Calculated properties

Task: estimate the r²SCAN with HSE06 band edges result for a Co_Ga center in gallium vanadium oxide GaVO4 (C2/m) (remark: further charges may be stable).
Answer: (3+/2+) charge transition level above the VBM 0.66 eV, (3+/2+) charge transition level below the CBM 3.05 eV, (2+/1+) charge transition level above the VBM 0.77 eV, (2+/1+) charge transition level below the CBM 2.94 eV, (1+/0) charge transition level above the VBM 1.29 eV and (1+/0) charge transition level below the CBM 2.42 eV

Task: estimate the HSE06 hybrid DFT result for a nearest-neighbor C_P–Va_In pair in indium phosphide InP (remark: C_P–v_In(0) can rearrange into a lower defect; C_P–v_In can rearrange into a lower defect).
Answer: total magnetization for charge state q = 0 0 μB

Q: What does r²SCAN+rVV10 with HSE06 band edges give for Br on S's site in InSbS (C2/m) (in the growth that favours it most) (remark: further charges may be stable)?
A: The formation energy at the VBM for charge state +1 is -0.01 eV, the formation energy at the VBM for charge state 0 is 1.05 eV, the formation energy at the VBM for charge state -1 is 2.09 eV, the formation energy at the VBM for charge state -2 is 3.60 eV and the formation energy at the VBM for charge state -3 is 5.12 eV.

Q: What does r²SCAN with HSE06 band edges give for a Sb_Sn center in titanium tin oxide Ti3Sn7O20 (Cmmm) (site 4l at 0 0.5 0.1)?
A: The (1+/0) charge transition level above the VBM is 3.10 eV and the (1+/0) charge transition level below the CBM is 0.61 eV.

Task: estimate the r²SCAN+rVV10 result for C20H12Cd3N14S6 (P-1).
Answer: monolayer thickness t (top to bottom atomic plane) 4.65 angstrom, center-to-center distance between adjacent layers in the bulk 5.42 angstrom and d_min (interlayer, atom to atom) 2.72 angstrom

Task: estimate the HSE06 hybrid DFT result for a C_O center in AlScCO (P63mc) (remark: further charges may be stable).
Answer: (0/1−) charge transition level above the VBM 0.46 eV, (0/1−) charge transition level below the CBM 1.71 eV, (1−/2−) charge transition level above the VBM 0.93 eV and (1−/2−) charge transition level below the CBM 1.25 eV

Task: estimate the r²SCAN+rVV10 with HSE06 band edges result for a Va_Ca center in calcium indium arsenide Ca3In2As4 (Pnnm) (site 4g at 0.28 0.2 0, in the growth that favours it most).
Answer: formation energy at the VBM for charge state 0 1.80 eV, formation energy at the VBM for charge state -1 1.81 eV and formation energy at the VBM for charge state -2 1.85 eV

Task: estimate the r²SCAN+rVV10 result for the (10-10) surface of CsMgBr3 (P63/mmc) (ending in CsBr over 2 Br).
Answer: out-of-plane displacement of outer bromine atoms (positive away from the slab centre) 0.01 angstrom and out-of-plane displacement of outer cesium atoms (positive away from the slab centre) -0.26 angstrom

Task: estimate the r²SCAN with HSE06 band edges result for a C_Sb center in magnesium tantalum iridium antimonide MgTa2Ir3Sb3 (Cc) (site 4a at 0.25 0.25 0.26, in the growth that favours it most).
Answer: formation energy at the VBM for charge state +1 5.82 eV, formation energy at the VBM for charge state 0 5.37 eV and formation energy at the VBM for charge state -1 6.12 eV

Task: estimate the r2SCAN meta-GGA result for the (101) surface plane of YbAg2 intermetallic (I4/mmm) (terminated by Yb over Ag).
Answer: workfunction 2.83 eV

Task: estimate the r²SCAN with HSE06 band edges result for a N_W center in strontium tungsten nitride Sr3WN4 (Pmn21) (in the growth that favours it most).
Answer: ΔHf (EF = E_VBM + Eg/2) 5.39 eV

Task: estimate the r²SCAN+rVV10 with HSE06 band edges result for a Eu_Ba center in BaB2Se4 (Cccm).
Answer: ZPL (e⁻ capture at q = +1) 2.12 eV, Franck–Condon shift for electron capture at charge +1 0.15 eV, peak emission energy Eem for electron capture at charge +1 (if radiative) 1.97 eV and 300 K emission peak width (FWHM) for capture of a CBM electron by the +1 charge state 0.21 eV

Task: estimate the HSE06 hybrid DFT result for the (10-10) surface of CaIn2P2 (P63/mmc) (ending in In (out of InP) over P (out of InP) and Ca, from the bulk band edges).
Answer: electron affinity (EA) 1.97 eV

Task: estimate the r²SCAN with HSE06 band edges result for a Si_N center in orthorhombic MgSiN2 (Pna21) (site 4a at 0.11 0.16 0.42, in the growth that favours it most) (remark: further charges may be stable).
Answer: ΔHf (EF = E_VBM + Eg/2) 5.15 eV

Q: What does r²SCAN with HSE06 band edges give for a W_i center in WBa2O3F4 (Cc) (remark: further charges may be stable)?
A: The number of unpaired electrons in the +6 charge state is 0.00, the number of unpaired electrons in the +5 charge state is 1, the number of unpaired electrons in the +4 charge state is 2, the number of unpaired electrons in the +3 charge state is 3 and the number of unpaired electrons in the +1 charge state is 1.

Q: What does r2SCAN meta-GGA give for a dilute Ta solute in zirconium iron nitride Zr4Fe2N (Fd-3m) (remark: it replaces Zr; with a chemical potential of 0.0 eV for the replaced atom)?
A: The impurity solution energy relative to its pure element is -0.49 eV.

Q: What does r2SCAN meta-GGA give for a neutral Va_Y center in Y5Ru2 intermetallic (C2/c) (site 8f at 0.22 0.08 0.32, Y-rich)?
A: The formation energy before geometry optimization is 2.97 eV and the net magnetic moment change Δμ is 0.0 μB.

Task: estimate the r²SCAN+rVV10 with HSE06 band edges result for interstitial Li in alpha-V2O5 (Pmmn) (remark: further charges may be stable).
Answer: zero-phonon transition energy for hole capture by the q = 0 defect 2.85 eV, reorganization energy for hole capture by the q = 0 defect 0.39 eV, average vibrational quantum for hole capture by a center of charge 0 80 meV, S (Huang–Rhys, lower bound) for h⁺ capture at q = 0 4.8, classical barrier ΔEb for non-radiative hole capture in the 0 charge state 3.93 eV and PL peak position for radiative hole capture by the 0 charge state 2.46 eV

Task: estimate the r²SCAN+rVV10 result for the (1-11) surface of AlPSe3S (P1) (ending in half a plane of Se over AlP, from the bulk band edges).
Answer: ionization potential (IP) 7.13 eV

Task: estimate the HSE06 hybrid DFT result for ordered ZnTe0.25Se0.75(100) surface (P-43m) (terminated by half a layer of Zn over 2 Se, from the bulk band edges).
Answer: electron affinity (EA) 3.67 eV

Q: What does r²SCAN+rVV10 give for the calcium tin bromide Ca2SnBr6 (P-31m)?
A: The exfoliation energy is 10.2 meV Å⁻², the exfoliation energy E_exf is 54 meV atom⁻¹ and the exfoliation energy from a more stable stacking is 10.4 meV Å⁻².

Task: estimate the r2SCAN meta-GGA result for melilite-type Be2Dy2GeO7(201) surface (terminated by 2 O over O) (remark: 4f levels left out).
Answer: position of filled surface states above the valence band edge 0.52 eV, bulk CBM minus lowest unoccupied surface-state energy 0.54 eV and direction-averaged surface stress (tensile positive) 1.1 N/m

Q: What does r²SCAN+rVV10 give for IrLa4Se2S(001) surface (P2/m) (terminated by half a layer of La over 2 Se)?
A: The workfunction is 1.77 eV.

Task: estimate the r2SCAN meta-GGA result for the (001) surface plane of niobium oxide Nb6O (C2/m) (terminated by O over 2 Nb and, on the other side, terminated by 2 Nb over Nb).
Answer: mean surface energy γ 2.15 J/m2 and average isotropic surface stress (positive = tensile) 3.2 N/m

Task: estimate the r²SCAN with HSE06 band edges result for a Cr_Cu center in copper gold indium sulfide CuAuIn2S4 (Fmm2).
Answer: number of unpaired electrons in the +2 charge state 3, number of unpaired electrons in the +1 charge state 4 and number of unpaired electrons in the 0 charge state 5

Q: What does r²SCAN with HSE06 band edges give for a Va_Cd center in Cd2GeSiP4 (I-4) (site 2c at 0 0.5 0.25) (remark: further charges may be stable)?
A: The 300 K emission peak width (FWHM) for capture of a CBM electron by the +2 charge state is 0.31 eV.

Q: What does r2SCAN meta-GGA give for the (0001) surface plane of chromium niobium sulfide CrNb3S6 (P6322) (terminated by half a layer of Cr over 3 S)?
A: The workfunction is 4.16 eV.

Task: estimate the HSE06 hybrid DFT result for a nearest-neighbor Si_Sb–Va_Ga pair in gallium antimonide GaSb (remark: Si_Sb–v_Ga can rearrange into a lower defect).
Answer: total magnetization for charge state q = -1 1 μB, total magnetization for charge state q = -2 0 μB and total magnetization for charge state q = -3 1 μB

Q: What does r2SCAN meta-GGA give for the lanthanum palladium germanide LaPd2Ge2 (I4/mmm)?
A: The V/N is 19.5 Å^3/atom.

Task: estimate the HSE06 hybrid DFT result for interstitial hydrogen (H_i) diffusion in zircon-type HfSiO4 (-1 charge state) (remark: this method missed its lab check).
Answer: energy barrier for migration in three dimensions 0.45 eV

Task: estimate the r2SCAN meta-GGA result for the (100) surface plane of niobium chromium carbide Nb2Cr2C3 (C2/m) (terminated by Nb over Cr).
Answer: workfunction 4.50 eV

Task: estimate the r2SCAN meta-GGA result for the (021) surface of Y2Ir3Si5 (Ibam) (ending in Y2Ir3Si5 over Y2Ir3Si5).
Answer: surface energy per unit area 1.75 J/m2